Simulation summary

c-boron phosphide, shear strain of +3% between the [110] and [001] directions
functional: SevenNet-0 (machine-learned potential)
energy relative to the unstrained structure: 2.917 meV/atom
shear stress component: 2.687 GPa

Pb3Sn2SeTe4 [I4mm], -1.2% uniaxial strain along [100]
functional: GGA-PBEsol
energy relative to the unstrained structure: 0.631 meV/atom
uniaxial stress (tension positive): -0.542 GPa

zinc-blende BeSe [F-43m], -1.2% biaxial strain in the (111) plane
functional: GGA-PBEsol
energy relative to the unstrained structure: 3.619 meV/atom
average in-plane stress (tensile positive): -2.405 GPa

SrH2PbO2BrCl [Cm, No. 8], under uniaxial strain of +2% in the [100] direction
functional: PET-OMat-S (machine-learned potential)
energy relative to the unstrained structure: 0.522 meV/atom
uniaxial stress (tension positive): 0.366 GPa

Ga2Se2Te [I41md], -4.5% biaxial strain in the (110) plane
functional: DFT-LDA
energy relative to the unstrained structure: 17.14 meV/atom
average in-plane stress (tensile positive): -2.447 GPa

Al3Ga3TeSe2S3 [P31m, No. 157], biaxial ε_∥ = +2%, (0001) plane
functional: rVV10
energy relative to the unstrained structure: 6.230 meV/atom
average in-plane stress (tensile positive): 1.936 GPa

AuLa2LiO2Te2 [P-4m2, No. 115], biaxial ε_∥ = +0.75%, (001) plane
functional: MACE-MPA-0 (machine-learned potential)
energy relative to the unstrained structure: 0.793 meV/atom
average in-plane stress (tensile positive): 0.773 GPa

BiLiOSe [P4/nmm, No. 129], biaxial ε_∥ = -0.75%, (001) plane
functional: GGA-PBEsol
energy relative to the unstrained structure: 0.944 meV/atom
average in-plane stress (tensile positive): -1.163 GPa

Ba4SiGeS4Se4 [Pm, No. 6], under uniaxial strain of -1.5% in the [010] direction
functional: r²SCAN
energy relative to the unstrained structure: 1.206 meV/atom
uniaxial stress (tension positive): -0.896 GPa

AlGa3P2Sb2 [Cmm2, No. 35], ε = +4.5% along [001], all other strain components zero
functional: r²SCAN
energy relative to the unstrained structure: 16.41 meV/atom
uniaxial stress (tension positive): 4.696 GPa

B20 nickel monosilicide, under uniaxial strain of +2.4% in the [111] direction
functional: PET-OMat-S (machine-learned potential)
energy relative to the unstrained structure: 2.655 meV/atom
uniaxial stress (tension positive): 3.087 GPa

α-GeSe [Pnma], -1.5% biaxial strain in the (001) plane
functional: rVV10
energy relative to the unstrained structure: 1.364 meV/atom
average in-plane stress (tensile positive): -0.596 GPa

InAl3P2Sb2 [Cm], +2% biaxial strain in the (001) plane
functional: r²SCAN
energy relative to the unstrained structure: 7.385 meV/atom
average in-plane stress (tensile positive): 2.246 GPa

wurtzite indium antimonide [P63mc, No. 186], shear strain of +3.6% between the [1-100] and [0001] directions
functional: rev-vdW-DF2
energy relative to the unstrained structure: 2.132 meV/atom
shear stress component: 0.520 GPa

rock-salt InN [Fm-3m], +1% uniaxial strain along [111], other dimensions held
functional: r²SCAN
energy relative to the unstrained structure: 1.425 meV/atom
uniaxial stress (tension positive): 3.594 GPa

SiO2 (silica) [I-42d, No. 122], under uniaxial strain of +3% in the [110] direction
functional: r²SCAN
energy relative to the unstrained structure: 2.112 meV/atom
uniaxial stress (tension positive): 1.531 GPa

Sn2BaTl2Te4 [C2/m, No. 12], under uniaxial strain of -1.5% in the [010] direction
functional: r2SCAN+rVV10
energy relative to the unstrained structure: 1.063 meV/atom
uniaxial stress (tension positive): -0.643 GPa

Sc2CS [R3m, No. 160], biaxial ε_∥ = +2%, (0001) plane
functional: r²SCAN
energy relative to the unstrained structure: 11.31 meV/atom
average in-plane stress (tensile positive): 5.816 GPa

GaMnGe [P4/nmm, No. 129], under uniaxial strain of -1.6% in the [100] direction
functional: BEEF-vdW
remark: doubtful
energy relative to the unstrained structure: 1.241 meV/atom
uniaxial stress (tension positive): -1.490 GPa

AcCsSeTe [R3m, No. 160], under uniaxial strain of -2.4% in the [0001] direction
functional: PET-OMat-S (machine-learned potential)
energy relative to the unstrained structure: 2.376 meV/atom
uniaxial stress (tension positive): -0.740 GPa

Ba4SSe3 [Cmmm, No. 65], biaxial ε_∥ = -1.2%, (100) plane
functional: PET-OMAD-S+D3(BJ) (machine-learned potential)
energy relative to the unstrained structure: 2.474 meV/atom
average in-plane stress (tensile positive): -1.014 GPa

Sr2AsCl [R-3m, No. 166], biaxial ε_∥ = +3%, (0001) plane
functional: DFT-LDA
energy relative to the unstrained structure: 10.10 meV/atom
average in-plane stress (tensile positive): 1.846 GPa

PdLaGe2Si [I4mm, No. 107], (100) plane strained biaxially by +2%, remaining dimensions unchanged
functional: GGA-PBEsol
remark: doubtful
energy relative to the unstrained structure: 10.00 meV/atom

monoclinic As2Se3 [P21/c], +0.75% biaxial strain in the (010) plane
functional: r2SCAN+D3(BJ)
energy relative to the unstrained structure: 0.690 meV/atom
average in-plane stress (tensile positive): 0.552 GPa